Computed values

Crystal & Symmetry & Functional & Calculated E$_g$ [eV] \\
\hline
monoclinic aluminum vanadate (AlVO$_4$) & No. 12 & DFT-HSE06 & 3.84 \\
rhombohedral MgNaCl$_3$ & No. 148 & DFT-HSE06 & 6.87 \\